Computed values

crystal & symmetry & theory & result \\
\hline
NaLi6Cu6 & Immm & DFT-r2SCAN & hyperbolic window width ΔE 0.00 eV; metric chroma (C*) 11; lightness in CIE L*a*b* colour space 84; a* value 8; CIELAB yellow-blue coordinate b* 7; minimum plasma frequency over polarization directions 4.35 eV \\
hexagonal CaIn$_{2}$Sb$_{2}$ (calcium indium antimonide) & No. 194 & r2SCAN+rVV10 & hyperbolic window width ΔE 0.00 eV; metric chroma (C*) 5; lightness in CIE L*a*b* colour space 75; a* value -1; CIELAB yellow-blue coordinate b* -5; α$_{sol}$ (flat surface) 57 % \\